Simulation summary

## Zr5Al3C [P63/mcm]
DFT-r2SCAN results
theoretical density: 5.41 g/cm^3
signed distance to the hull of all other phases (positive above): 61 meV atom⁻¹
E_coh per atom: 5.77 eV per atom
Fermi-level density of states: 0.67 per eV per atom